amorphous form of Ga2O3, Ga atom (neighbours O at 1.85, 1.87, 2.00 and 2.30 Å; H at 1.58 Å; nearest metal Ga at 3.00 Å; 1.58 Å from the defect) at an O vacancy holding two H (charge 0; as two H on metals; the missing O was bonded to 3 Ga; nearest metals Ga at 1.8 Å, Ga at 1.9 Å, Ga at 2.0 Å, Ga at 2.8 Å and Ga at 3.2 Å) / r²SCAN (remark: such values missed their lab check; a learned potential made the glass) / C_Q(⁷¹Ga): 38.5 MHz / electric field gradient asymmetry parameter: 0.50
Mg-doped polar orthorhombic Hf0.25Zr0.75O2 (Pca2₁) with Mg on 3.12% of cation sites and charge-compensating vacancies on 1.56% of O sites, fully relaxed, single Zr24Hf7MgO63 SQS / HSE06 on r2SCAN+rVV10 geometries (remark: not checked against measurements) / theoretical electronic band gap (counting any defect levels): 5.16 eV
Ca and Ge co-doped wurtzite GaN (25% and 25% of cation sites, respectively), no applied stress, one quasirandom Ga24Ca12Ge12N48 supercell, lowest-energy route found for polarity inversion of 48 f.u., path unconstrained / LDA (remark: not checked against measurements) / ferroelectric switching barrier: 59.2 meV per formula unit
OH-terminated α-cristobalite SiO2(101) with 4.9 OH nm⁻² as single silanols, reaction Sn-O-H* + SiMe3(NMe2) → Sn-O-SiMe3* + HNMe2 (next cycle's ligand exchange; following O-H* + SnCl4 → O-SnCl3* + HCl and then O-SnCl3* + H2O → O-SnCl2(OH)* + HCl and then O-SnCl2(OH)* + H2O → O-SnCl(OH)2* + HCl and then O-SnCl(OH)2* + H2O → O-Sn(OH)3* + HCl; the grafted Sn is bonded to one O and one OH of the surface), periodic cell with a 1.63 nm² cross section / r2SCAN+rVV10 (remark: the reference surface relaxed to a lower form; the starting fragment isn't quite the equation's) / ZPE(separated products) − ZPE(separated reactants): 0.02 eV
cubic Y2O3 [Ia-3], N on O's site next to Si on Y's site, charge +4, C1 symmetry, local vibrational mode: the highest of 6 / PBEsol at r2SCAN's lattice (remark: its lab check passed, but had no case like this) / harmonic vibrational wavenumber: 954 cm^-1
luzonite Ga0.75Al0.25As [P-43m, cubic], Co(i) center, alloy with ordered site occupancies, growth conditions best suited to forming the defect, μ_Co − μ_Co(elemental) = -0.17 eV / r2SCAN with HSE06 band edges (remark: a lower state may be missing; not checked against measurements) / charge-state +2 formation energy (EF at the VB maximum): 1.69 eV / charge-state +1 formation energy (EF at the VB maximum): 1.17 eV / charge-state 0 formation energy (EF at the VB maximum): 2.74 eV / charge-state -1 formation energy (EF at the VB maximum): 4.37 eV / formation energy (EF = Eg/2): 2.01 eV
amorphous GaZnO_x (Ga/Zn = 1/1), O atom (bonded to 1 Ga and 3 Zn at 1.83 to 2.31 Å), sample 3, generated by quenching, no defect introduced / r²SCAN (remark: such values missed their lab check; a learned potential made the glass) / C_Q(¹⁷O): -3.69 MHz / electric field gradient asymmetry parameter: 0.87
wurtzite ZnO [P63mc, hexagonal], (Li(Zn) + Al(Zn)) complex, charge 0, Cs symmetry, local vibrational mode: the 3rd highest of 10, mainly a stretch of O-Al / PBEsol at r2SCAN's lattice (remark: its lab check passed, but had no case like this) / harmonic vibrational wavenumber: 644 cm^-1
beta-Si3N4 [P63/m], P on Si's site next to interstitial O, net spin 1 μB at charge -2 and 0 μB at charge -3, in a metastable form at charge -3 / HISS (remark: one charge is never the lowest (negative U); such values missed their lab check) / vertical photoionisation energy for electron release from charge state -3: 3.33 eV / vertical PL energy, valence band hole captured by the defect at q = -3: 3.30 eV
CO adsorbed on the bare a-HfO2 surface (a = amorphous), molecular adsorption, coverage 0.84 nm⁻² / RPBE-D3//r2SCAN+rVV10 (remark: not checked against measurements; one small patch, and a learned potential made the glass) / electronic adsorption energy ΔE_ads, exothermic negative: -0.59 eV
α-quartz GeO2 [P3121], P on O's site / DD-RSH-CAM (remark: this method missed its lab check) / most positive thermodynamically stable charge state: 7 e
tantalum nitride Ta2N [P-31m, trigonal], vacancy-assisted zinc migration, substitutional on the Ta site, paired with V_Ta / optB86b-vdW on r2SCAN geometries (remark: not checked against measurements; activation energies built on it missed their lab check) / Em in the (001) plane: 3.53 eV / upper bound on the migration barrier for three-dimensional diffusion: 3.71 eV / highest saddle-point energy for solute jumps, relative to the most stable solute–vacancy pair: 0.43 eV
a free-standing (101) film of 6 cation layers cut from polar orthorhombic (Pca21) ZrO2, polar axis c, 1×2 cell, with 1 × (O²⁻ added on the positive face and O²⁻ taken off on the negative face) per 74 Å² cell / LDA on r2SCAN+rVV10 geometries (remark: not checked against measurements; the bare film is only metastable) / energy change ΔE on adding charges to the faces of the bare film, per pair (negative if exothermic): -0.702 eV
deposition of solid Ru from gaseous Ru(CH2CHCHCH2)(CO)3 and HCHO by Ru(CH2CHCHCH2)(CO)3 + 4 HCHO → Ru + 2 C2H2 + 7 CO + 5 H2, with all other species gaseous / r2SCAN+rVV10//rev-vdW-DF2 (remark: this method missed its lab check, putting depositions too far uphill) / ΔEel for the reaction: 9.34 eV / Gibbs free energy of reaction at 200 °C and 1 bar partial pressure of each gas: 2.25 eV / Gibbs free energy of reaction at 300 °C and 1 bar partial pressure of each gas: 1.02 eV / Gibbs free energy of reaction at 400 °C and 1 bar partial pressure of each gas: -0.21 eV
amorphous InZnO_x (In/Zn = 1/1), O atom (bonded to 3 In and 1 Zn; 2.89 Å from the defect) at an O vacancy (charge +2; the missing O was bonded to 2 In and 2 Zn; nearest metals In at 2.1 Å, In at 2.2 Å, Zn at 2.4 Å, Zn at 2.7 Å and Zn at 3.3 Å) / LAK on r2SCAN geometries (remark: such values missed their lab check; a learned potential made the glass) / C_Q(¹⁷O): -2.12 MHz
amorphous In-Ga-Zn oxide (In:Ga:Zn = 1:4:1), O atom (bonded to 2 Ga and 1 Zn; 3.32 Å from the defect) at an O vacancy (charge 0; the missing O was bonded to 2 Ga and 1 Zn; nearest metals Ga at 1.5 Å, Ga at 1.6 Å, Zn at 2.7 Å, Ga at 3.0 Å and Ga at 3.5 Å) / r²SCAN (remark: such values missed their lab check; a learned potential made the glass) / C_Q(¹⁷O): 3.05 MHz / electric field gradient asymmetry parameter: 0.34